First-principles data

## monoclinic silver chromium thiophosphate (AgCrP2S6) [P2/c]
rSCAN results
remark: not the ground state
maximum site-projected spin moment: 3.020 μB

## orthorhombic Hf3Ta3Si4 [Amm2], keeping the Ti3Ta3Si4 lattice
LAK results
calculated energy gap: 0.0 eV